crystal	symmetry	case	theory	result
TiWVC<sub>3</sub>	#156	biaxially strained by -1% in the (10-10) plane	PET-OMAD-S (machine-learned potential)	strain-induced change in total energy 3.112 meV atom⁻¹; avg. in-plane stress (+ = tension) -5.184 GPa
In<sub>7</sub>NSb<sub>6</sub>	#160	-	DFT-r2SCAN	calculated density 5.674 g/cm3; mean nearest-neighbour (NN) spacing 2.691 angstrom; unit-cell edge length a 4.505 angstrom; c 77.35 angstrom; average Sb-site bond length (4 nearest neighbors) 2.808 angstrom
InGa<sub>3</sub>Sb<sub>2</sub>As<sub>2</sub>	#6	-	DFT-PBEsol	Voigt–Reuss–Hill shear modulus 30.26 GPa; VRH Young's modulus 76.74 GPa; highest zone-center phonon frequency of the computed cell 242.8 1/cm; alloy formation enthalpy from the Pm parent compounds InGa<sub>3</sub>Sb<sub>4</sub> and InGa<sub>3</sub>As<sub>4</sub> 24.29 meV atom⁻¹; ν (Hill average) 0.268; Vickers hardness predicted by an empirical model 4.569 GPa
MgCd<sub>2</sub>Zn<sub>4</sub>O<sub>7</sub>	#160	-	DFT-r2SCAN	ΔH<sub>f</sub> -1.63 eV per atom